Calculations on substitutional Cu on the Pd site (8-fold site) in Ti3Pd4 (space group R-3) (1 in 16) with r2SCAN+rVV10 yield a substitution energy of 0.86 eV.